Simulation summary

[r²SCAN molecular dynamics] (0001) surface of 4H-SiC with every top-layer Si capped by a single H, recoil ejection of SiH from the surface, single 13.21 eV recoil event, entire SiH fragment knocked perpendicularly away from the surface, initially held by 3 Si–C bonds with its Si atom 1.49 Å lower than the highest atom, lateral cell area 0.98 nm², 0 K: normal component of the SiH kinetic energy after 5.9 fs = 11.16 eV, normal component of the SiH kinetic energy after 12.59 fs = 7.05 eV, normal component of the SiH kinetic energy after 21.03 fs = 3.20 eV, normal component of the SiH kinetic energy after 34.53 fs = 1.21 eV, normal component of the SiH kinetic energy after 54.03 fs = 0.84 eV, normal component of the SiH kinetic energy after 76.53 fs = 0.70 eV